DFT results

Task: estimate the DFT-PBEsol result for TaPd2Cu in I4/mmm.
Answer: elastic tensor component C$_{13}$ 176.8 GPa, elastic tensor component C$_{33}$ 342.1 GPa, elastic tensor component C$_{44}$ 107.2 GPa and Poisson's ratio (Voigt–Reuss–Hill average) 0.340

Q: What does DFT-r2SCAN give for a neutral C interstitial in SrAl in Cmcm (32-atom cell)?
A: The largest atomic shift in the host crystal is 0.338 Å.

Task: estimate the DFT-PBEsol result for a neutral In vacancy (11-fold site) in CaMnIn5 in P4/mmm (28-atom cell).
Answer: near-Fermi-level density of states (DOS, window half-width ≈ 0.4 eV) 0.549 states/eV per atom, spin polarization around the Fermi energy 1.02 %, total magnetization of the cell 0.121 μ_B and maximum spin magnetic moment on a single atom 3.274 μ_B

Q: What does PBEsol+DMFT give for Pd$_4$Zr$_3$Sb$_4$ in I$\bar{4}$2m, tetragonal (remark: doubtful: differences from other cells or methods may come from unequal k-meshes, smearings or other settings)?
A: The maximum instantaneous local moment of a d shell is 0.788 μ_B.

Task: estimate the WC result for the (001) face of NbVO$_4$ in I4$_1$/a, tetragonal (12.6 Å film).
Answer: magnetization M 0.33 μB/atom

Task: estimate the DFT-r2SCAN result for Ti substituting for Zr in Zr2Fe2In in P4/mbm (1 in 12) (remark: doubtful).
Answer: ΔE$_{sub}$ 0.32 eV

Task: estimate the PET-OMat-S (machine-learned potential) result for the (001) face of GaEu in C2/m, monoclinic (15.7 Å film).
Answer: γ$_{surf}$ 0.51 J m⁻²

Q: What does MS-B86bl give for Al substituting for Si (site 5 of 5) in TiW4Si10 in I4/mmm (10% Al)?
A: The near-Fermi-level density of states (DOS, window half-width ≈ 0.4 eV) is 0.273 states/eV per atom.